Simulation summary

At the ωB97X-D3(BJ) level, the gas-phase oxidative addition Pt(CH3)2(cod) + PH3 → PtH(CH3)2(PH2)(cod) (cod: 1,5-cyclooctadiene) (remark: a species has a lower, rearranged form; the path may end in a higher isomer of the product) shows a q_Hirshfeld(Pt) in the product of 0.44 e.
According to ωB97X-D3(BJ), the oxidative addition Pt(CH₃)₂(CO)(g) + SiH₂Cl₂(g) → PtH(SiHCl₂)(CH₃)₂(CO)(g) (remark: the bond is only partly broken in the product) has a q_Hirshfeld(Pt) in the product of 0.31 e.